Computed values

an Ag5Cu4(10-10) slab (space group No. 164) (9.6 Å slab) was studied in GGA-PBEsol, where its surface energy equals 1.15 J m-2.